When an ultrathin sheet of GeBi2Te4 (uniaxial ΔL/L0 = +1% along the in-plane direction orthogonal to a shortest lattice vector) is calculated with PBE (remark: doubtful), the ionization potential is 4.64 eV.

We ran PBE on a sheet of GeCrTe3 (+2.4% biaxial strain in its plane) and found that its ionization potential is 5.23 eV.

When a sheet of BiAsS3 is calculated with PBEsol, the ionization potential is 5.83 eV.

We ran HSE06+D3(BJ) on an ultrathin sheet of GeSnS4 (with the lattice vectors of GeSnSe4) and found that its ionization potential is 7.43 eV.

We ran PBE on an ultrathin sheet of Sn3PbO4 (uniaxial ΔL/L0 = -1.6% along the in-plane direction orthogonal to a shortest lattice vector) (remark: doubtful) and found that its ionization potential is 5.42 eV.

When a sheet of ZnPbCl6 is calculated with PBEsol, the ionization potential is 7.92 eV.

When an ultrathin sheet of BiSbSe2Te (biaxial in-plane strain ε = -2%) is calculated with optB86b-vdW, the ionization potential is 5.63 eV.

We ran RPBE+D3+SOC on a sheet of BeSiCS (remark: doubtful) and found that its ionization potential is 4.78 eV.